Computed values

According to GFN1-xTB (tight binding), Al4P2AsSb (space group Pmm2) has a volume of 22.2 Å³/atom. At the PBE+D3(BJ) level, SnSbPS6 (space group R3, rhombohedral) shows a theoretical widest gap near the Fermi level of 0.720 eV and a theoretical gap between filled and empty levels of 0.720 eV. At the PBEsol level, a BeTa2(101) slab (space group I4/mcm, tetragonal) (5.7 Å thick layer) shows a surface energy of 3.12 J/m2. According to PBE, the (100) surface of CdHgS2 (space group Pmn21) (8.5 Å film) has an electron affinity of 4.60 eV.